formula  symmetry  system  method  out-of-plane strain normal to (11-20) [%]
MgHg3Se3Te  P3m1  +3% biaxial strain in the (11-20) plane  r2SCAN meta-GGA  -2.992
BaPbAu2As2  P-3m1, #164  (11-20)-plane biaxial strain: -0.8%  r2SCAN meta-GGA  0.648
CeAuGe  P6_3mc, #186  (11-20)-plane biaxial strain: -2.4%  DFT (PBEsol)  2.099
MoSiGe  P3212  -1.5% biaxial strain in the (11-20) plane  r2SCAN meta-GGA  0.803
Ti6O  P-31m, #162  (11-20)-plane biaxial strain: -2.4%  r2SCAN meta-GGA  2.075
Pb3CdS2Se2  R3m, #160  (11-20)-plane biaxial strain: -0.75%  HSE06 hybrid DFT  0.828
Co2Al3  P-3m1, #164  (11-20)-plane biaxial strain: -2%  r2SCAN meta-GGA  1.290
Sn5Pb4Si3  P3m1, #156  (11-20)-plane biaxial strain: +3%  r2SCAN meta-GGA  -1.764